Simulation summary

PET-OMat-S (machine-learned potential) run on HgTe (space group P3221) finished: bulk modulus K = 12 GPa; vs lab value: HgTe (zincblende, F-43m): bulk modulus 43 GPa